First-principles data

| Formula | Symmetry | Theory | Result |
|---|---|---|---|
| CdSb$_{2}$O$_{4}$ | C2/m | r2SCAN+rVV10 | hole effective mass along the b axis 0.59 m_0; m$_{h}$* along c 1.4 m_0; m$_{h}$* (⊥ bc plane) 18 m_0 |
| C$_{37}$H$_{18}$Cl$_{12}$O$_{6}$P$_{2}$ | R3 | r2SCAN+rVV10 | mean Bader effective charge Q$_{B}$ of C 0.06 e; mean Bader effective charge Q$_{B}$ of H 0.08 e; mean Bader effective charge Q$_{B}$ of P 3.27 e; mean Bader effective charge Q$_{B}$ of O -1.32 e; mean Bader effective charge Q$_{B}$ of Cl -0.20 e |
| BaCrThN$_{4}$ | P2$_{1}$/m | r2SCAN | average Bader volume per Ba atom 26.3 Å^3; average Bader volume per Cr atom 7.4 Å^3; average Bader volume per Th atom 18.7 Å^3; average Bader volume per N atom 16.7 Å^3 |
| Y$_{3}$PdGe$_{3}$ | C2/m | r2SCAN | formation enthalpy -1.01 eV/atom |